Simulation summary

| Formula | Space group | Functional | D(E) averaged from about 0.2 eV below to about 0.2 eV above E_F [states/eV per atom] | Spin polarization P close to the Fermi level [%] | Maximum spin magnetic moment on a single atom [Bohr magnetons] |
|---|---|---|---|---|---|
| Ge2RuNbO6 | R3 | r2SCAN meta-GGA | 0.367 | -70.52 | 0.553 |